DFT results

Within MACE-MPA-0+D3(BJ) (machine-learned potential), Li6AsPO8 (Pm) is found to have an aggregate shear-wave velocity V$_{S}$ of 3.823 km/s and a θ$_{D}$ from elastic constants of 585.2 K.
AgFe$_{3}$ (#221) was studied in EAM (force field), where its aggregate shear-wave velocity V$_{S}$ equals 2.256 km/s and its θ$_{D}$ from elastic constants equals 314.5 K.
Cd4TeSe2S (P-42m) was studied in SevenNet-l3i5 (machine-learned potential), where its aggregate shear-wave velocity V$_{S}$ equals 1.610 km/s and its θ$_{D}$ from elastic constants equals 172.9 K.
AlAs$_{3}$Ga$_{3}$InP$_{2}$ (#8) was studied in GFN1-xTB (tight binding), where its aggregate shear-wave velocity V$_{S}$ equals 2.598 km/s and its θ$_{D}$ from elastic constants equals 302.6 K.
Within PET-OMat-S (machine-learned potential), As$_{4}$K$_{4}$NiPd (#12) is found to have an aggregate shear-wave velocity V$_{S}$ of 1.733 km/s and a θ$_{D}$ from elastic constants of 188.1 K.
Al4MgZnO8 (F-43m) was studied in MACE-MPA-0 (machine-learned potential), where its aggregate shear-wave velocity V$_{S}$ equals 4.992 km/s and its θ$_{D}$ from elastic constants equals 775.5 K.
C$_{3}$NNb$_{2}$Ti$_{2}$ (#139) was studied in MACE-MPA-0 (machine-learned potential), where its aggregate shear-wave velocity V$_{S}$ equals 5.347 km/s and its θ$_{D}$ from elastic constants equals 802.5 K.
Within MACE-MPA-0+D3(BJ) (machine-learned potential), Al$_{3}$As$_{2}$O$_{12}$P (#5) is found to have an aggregate shear-wave velocity V$_{S}$ of 3.049 km/s and a θ$_{D}$ from elastic constants of 418.0 K.
Within MACE-MPA-0 (machine-learned potential), C$_{2}$HfN$_{4}$RuTi$_{4}$ (#5) is found to have an aggregate shear-wave velocity V$_{S}$ of 4.318 km/s and a θ$_{D}$ from elastic constants of 662.3 K.
Within PET-OMat-S+D3(BJ) (machine-learned potential), Al$_{4}$Ga$_{2}$InP$_{8}$Sc (#6) is found to have an aggregate shear-wave velocity V$_{S}$ of 3.245 km/s and a θ$_{D}$ from elastic constants of 389.2 K.
Within SevenNet-0 (machine-learned potential), Ba2WTeO8 (I-4) is found to have an aggregate shear-wave velocity V$_{S}$ of 1.902 km/s and a θ$_{D}$ from elastic constants of 243.6 K.
InLu$_{2}$O$_{6}$Sb (#146) was studied in DFT (PBE), where its aggregate shear-wave velocity V$_{S}$ equals 2.552 km/s and its θ$_{D}$ from elastic constants equals 350.3 K.
HgMg$_{4}$S$_{4}$Se$_{2}$Zn (#8) was studied in PET-OMAD-S (machine-learned potential), where its aggregate shear-wave velocity V$_{S}$ equals 2.080 km/s and its θ$_{D}$ from elastic constants equals 243.6 K.
Within PET-OMat-S (machine-learned potential), Lu3ScOs8 (P3m1) is found to have an aggregate shear-wave velocity V$_{S}$ of 1.888 km/s and a θ$_{D}$ from elastic constants of 244.6 K.
Within PET-OMat-S (machine-learned potential), MnCrFe8B4Si2 (I4/m) is found to have an aggregate shear-wave velocity V$_{S}$ of 4.095 km/s and a θ$_{D}$ from elastic constants of 633.0 K.
Within PET-MAD-S 1.6 (machine-learned potential), As$_{4}$LiNaSn$_{4}$ (#10) is found to have an aggregate shear-wave velocity V$_{S}$ of 1.870 km/s and a θ$_{D}$ from elastic constants of 213.2 K.
Within DFT (PBEsol), Bi$_{4}$Pt$_{4}$Sc$_{3}$Y (#215) is found to have an aggregate shear-wave velocity V$_{S}$ of 2.049 km/s and a θ$_{D}$ from elastic constants of 240.3 K.
CuIn$_{4}$MgS$_{8}$ (#216) was studied in PET-MAD-S 1.6 (machine-learned potential), where its aggregate shear-wave velocity V$_{S}$ equals 2.345 km/s and its θ$_{D}$ from elastic constants equals 281.2 K.
Ni3RuAl4 (Im-3m) was studied in PET-OMat-S (machine-learned potential), where its aggregate shear-wave velocity V$_{S}$ equals 3.517 km/s and its θ$_{D}$ from elastic constants equals 504.6 K.
Al$_{6}$As$_{4}$PSb (#8) was studied in SevenNet-0 (machine-learned potential), where its aggregate shear-wave velocity V$_{S}$ equals 2.900 km/s and its θ$_{D}$ from elastic constants equals 334.8 K.
Within PET-MAD-S 1.6 (machine-learned potential), Si6Sn3GeC2 (P3) is found to have an aggregate shear-wave velocity V$_{S}$ of 3.636 km/s and a θ$_{D}$ from elastic constants of 448.2 K.
GePdPt$_{3}$Si$_{3}$ (#6) was studied in PET-MAD-S 1.6 (machine-learned potential), where its aggregate shear-wave velocity V$_{S}$ equals 2.224 km/s and its θ$_{D}$ from elastic constants equals 298.9 K.
Within MACE-MPA-0 (machine-learned potential), LaNd$_{3}$O$_{14}$Zr$_{4}$ (#166) is found to have an aggregate shear-wave velocity V$_{S}$ of 3.735 km/s and a θ$_{D}$ from elastic constants of 509.6 K.
Within PET-OMat-S (machine-learned potential), In$_{2}$N$_{3}$Sc (#71) is found to have an aggregate shear-wave velocity V$_{S}$ of 3.690 km/s and a θ$_{D}$ from elastic constants of 525.5 K.
Within DFT (PBEsol), ordered Al$_{0.25}$In$_{0.75}$N (#215) is found to have an aggregate shear-wave velocity V$_{S}$ of 3.200 km/s and a θ$_{D}$ from elastic constants of 441.9 K.
Within SevenNet-0+D3(BJ) (machine-learned potential), Li$_{3}$PSSe$_{3}$ (#8) is found to have an aggregate shear-wave velocity V$_{S}$ of 1.263 km/s and a θ$_{D}$ from elastic constants of 154.5 K.
Within DFT (PBEsol), MgO$_{3}$S$_{2}$Zn$_{4}$ (#8) is found to have an aggregate shear-wave velocity V$_{S}$ of 2.787 km/s and a θ$_{D}$ from elastic constants of 382.9 K.
Ag$_{3}$Cd$_{2}$Li (#164) was studied in PET-OMat-S (machine-learned potential), where its aggregate shear-wave velocity V$_{S}$ equals 1.244 km/s and its θ$_{D}$ from elastic constants equals 158.3 K.
Rb4MoSe2S2 (Cmm2) was studied in PET-OMat-S (machine-learned potential), where its aggregate shear-wave velocity V$_{S}$ equals 1.348 km/s and its θ$_{D}$ from elastic constants equals 134.8 K.
HfO$_{8}$SnZn$_{4}$ (#216) was studied in MACE-MPA-0 (machine-learned potential), where its aggregate shear-wave velocity V$_{S}$ equals 2.673 km/s and its θ$_{D}$ from elastic constants equals 390.4 K.
Ge$_{2}$HfO$_{16}$SiSn$_{4}$ (#69) was studied in MACE-MPA-0 (machine-learned potential), where its aggregate shear-wave velocity V$_{S}$ equals 3.838 km/s and its θ$_{D}$ from elastic constants equals 567.8 K.
Within PET-OMat-S (machine-learned potential), ordered HgSe₀.₂₅Te₀.₅S₀.₂₅ (Pm) is found to have an aggregate shear-wave velocity V$_{S}$ of 1.338 km/s and a θ$_{D}$ from elastic constants of 139.9 K.